hexagonal InGaSSe (space group #186), freestanding sheet, 4-layer slab | HSE06@PBE (remark: doubtful) | EA: 4.60 eV
rock salt magnesium sulfide (space group #225), (001) surface, d<sub>slab</sub> = 5.2 Å | HSE06@PBE | EA: 2.11 eV